Calculated properties

TiO2:Zn,Ta (α-PbO2 type, 2 Zn_Ti + 4 Ta_Ti per 12 f.u.), most stable ordering identified (P-1), optimized at zero stress by HSE06 on r²SCAN+rVV10 geometries (remark: not checked against measurements; the α-PbO2-type cell's phonons weren't tested) → theoretical VBM–CBM gap 4.64 eV
amorphous Si3N4 with 4.3 NH2 and 4.3 NH per nm², reaction RuO4 → RuO4* (in which the surface's Si-N bond parts) at a full inhibitor layer of pivalic acid (bound by tBuCOOH + NH2* → C5H9O2* + NH3; 3.4 per nm²), less one molecule per cell,, 1.16 nm² cell by HSE06-D3(BJ)//r²SCAN+rVV10 (remark: not checked against measurements; from a constrained structure, not a true saddle; its edge-sharing tetrahedra may be unusually reactive; one patch of a glass that a learned potential made; the slab has a lower form) → energy of the transition state with respect to the separated reactants 5.54 eV, reaction barrier from the adsorbed state 6.23 eV, TS energy on the inhibited surface relative to that on the uninhibited surface, each at its best site 4.99 eV
interface formed by the (0001) surface of hcp ruthenium and the (111) surface of fcc iridium, the lowest in energy of 3 small samples, listed from the bottom up, strained by up to 0.3%, close-packed rows parallel, with about 25% of the atoms exchanged at random between the two interfacial planes by PBEsol + SOC + Landauer transport (remark: the same calculation in r2SCAN missed its lab check on sharp joins of pure metals; the mixing is imposed, and needn't be stable) → specific resistance 0.318 fΩ m², average probability that an electron coming from the lower Ru is reflected 32.4 %, mean electron reflectivity seen from the upper Ir 38.7 %, Landauer G/A 1.119 ×10¹⁵ S/m²
OH-terminated amorphous HfO2 (6.7 OH nm⁻²), reaction [C5H7O2]* + Ru(EtCp)2 → EtCp* + [C5H7O2]Ru(EtCp)* (Ru(EtCp)2 = bis(ethylcyclopentadienyl)ruthenium) at a full inhibitor layer of acetylacetone (enol) (bound by Hacac + OH* → C5H7O2* + H2O; 3.3 per nm²), less one molecule per cell,, 1.19 nm² periodic slab, gas held at 10 Pa by transition-state theory on HSE06-D3(BJ)//r²SCAN+rVV10 (remark: not checked against measurements; crowded by its periodic images; from a constrained structure, not a true saddle; one patch of a glass that a learned potential made; with estimated vibrations) → log10 of the first-order rate constant for reaction of the adsorbed species, in s⁻¹, at 250 °C -38.9
Rh [Fm-3m], S trapped at a vacancy by r²SCAN (remark: not checked against measurements) → log10 of the vacancy concentration per host atom required to trap 50% of the S at 100 °C -38.9, log10 of the vacancy concentration per host atom required to trap 50% of the S at 400 °C -22.4, log10 of the vacancy concentration per host atom required to trap 50% of the S at 800 °C -14.8
skutterudite Os4LaAs12, DFT-r2SCAN optimised crystal structure by r²SCAN + Boltzmann transport with a constant mean free path (remark: this method missed its lab check) → weak-field ordinary Hall coefficient at 295 K 17.5 ×10⁻¹⁰ m³/C
Σ7 (321)[-111] symmetric tilt grain boundary in fcc Au, 44-site bicrystal supercell, smallest width 5.1 Å, 12 Å between boundaries, stretched along the boundary normal at 0 K with lateral dimensions fixed, 450 eV energy cutoff by r²SCAN (remark: not checked against measurements; usually a few % past an instability) → ideal tensile strength (maximum normal stress) 10.3 GPa
decomposition of adsorbed Zn(C2H5)2Cl to adsorbed Zn(C2H5)Cl and adsorbed C2H5 on the Ru(0001) surface by harmonic transition-state theory on optB88-vdW//rev-vdW-DF2 (remark: the same calculation in rev-vdW-DF2 missed its lab check on barriers; a reactant or product has no intact minimum; further bonds break past the saddle) → log10 of the forward rate constant in s⁻¹ at 200 °C 12.6, log10 of the forward rate constant in s⁻¹ at 300 °C 12.7, log10 of the forward rate constant in s⁻¹ at 400 °C 12.7
one aluminum atom on a free-standing, defect-free graphene sheet, at the saddle point for penetration through the sheet by r²SCAN+rVV10 → magnitude of z relative to the sheet midplane 1.32 Å, q_Bader(Al) 2.03 e, Hirshfeld moment on Al 0.40 μ_B, total magnetization 1 μ_B, distance of closest approach between Al and C atoms 1.89 Å, structural deformation energy of the sheet 12.76 eV
amorphous In-Ga-Zn-O (In:Ga:Zn = 3:1:2), 12 Ga atoms, sample 6, generated by quenching, no defect introduced by LAK on r²SCAN geometries (remark: such values missed their lab check; a learned potential made the glass) → absolute gallium-71 quadrupolar coupling C_Q averaged over all gallium atoms 14.0 MHz, ⟨abs(C_Q)⟩ of ⁷¹Ga over the 8 sites with 4 Ga–O bonds each 17.1 MHz, ⟨abs(C_Q)⟩ of ⁷¹Ga over the 4 sites with 5 Ga–O bonds each 7.90 MHz
aqueous [Zr(C2H4NO2)(OH)3(H2O)], octahedral, singlet, ligand bound by 1 amine N and 1 carboxyl O; ligand, in any protonation state: glycinate by B3LYP-D4/C-PCM with 12 explicit outer waters → mean coordination bond length ⟨Zr–O(carboxyl)⟩ 2.192 Å, average distance from zirconium to the coordinated amino nitrogen 2.390 Å, ⟨r(Zr–O_OH)⟩ 2.012 Å, average Zr–O distance to the coordinated water molecules 2.338 Å, n_HB donated to outer-shell waters 6, number of hydrogen bonds donated to the solute by outer-shell water molecules 7
zinc blende AlN with Sc on 33.3% of the cation sites, stress-free, one quasi-random Al32Sc16N48 cell by r²SCAN (remark: not checked against measurements) → relative energy with respect to the wurtzite phase 43.8 meV per formula unit